| Formula | Space group | Theory | Bulk elastic modulus [GPa] |
|---|---|---|---|
| orthorhombic ZnIr3 | Pmmm | DFT-PBEsol | 302 |
| rhombohedral In2Zn2MgO6 | R3m | DFT-PBEsol | 137 |
| orthorhombic MnNb5 | Cmmm | DFT-PBEsol | 196 |
| hexagonal ordered ScTe0.5S0.5 | P63/mmc | MACE-MPA-0 (machine-learned potential) | 76 |